Calculated properties

a-SiO$_{2}$ surface at a coverage of 4.1 Si-CH$_{3}$ nm⁻², etch step (*O)3Si(CH3) + HF(g) + HF(g) → (*O)3SiF + CH4(g) + HF(g) (HF replacing CH3, with a second HF as the proton's relay), scission of the 1.84 Å bond at the Si with starting bonds Si-O 1.61, 1.64, 1.66 Å and Si-C 1.84 Å, in-plane cell area 1.45 nm² by r²SCAN+rVV10 (remark: this method missed its lab check on barriers; a higher saddle may lie on the way; may include the release of crowding strain; one patch of a glass that a learned potential made; one site of one small amorphous model) → activation energy E$_{a}$ with respect to the adsorbed reactant state 2.34 eV, E(TS) − E(separated reactants) 1.35 eV, backward activation energy E$_{a}$,b (adsorbed products as reference) 3.58 eV